Computed values

Crystal & System & Functional & Remark & Force on the SiF2 group directed back towards the surface at 7.51 fs [eV/Å] & Force on the SiF2 group directed back towards the surface at 16.49 fs [eV/Å] & Force on the SiF2 group directed back towards the surface at 26.23 fs [eV/Å] & Force on the SiF2 group directed back towards the surface at 42.73 fs [eV/Å] & Force on the SiF2 group directed back towards the surface at 84.73 fs [eV/Å] & Force on the SiF2 group directed back towards the surface at 200.23 fs [eV/Å] \\
\hline
α-quartz SiO2(0001) with 9.7 geminal silanols per nm², then modified (OH replaced by F: 6.3 per nm²) & recoil ejection of SiF2 from the surface, kick along the outward normal to the group SiF2 as a whole, which has 2 Si-O bonds to the surface and whose Si lies 1.28 Å below the highest atom, 1.44 nm² cell at 0 K, one trajectory after a recoil of 17.77 eV & r²SCAN molecular dynamics & may be off, as the trajectory didn't conserve energy well & 8.29 & 9.39 & 9.33 & 6.44 & 0.15 & 0.43 \\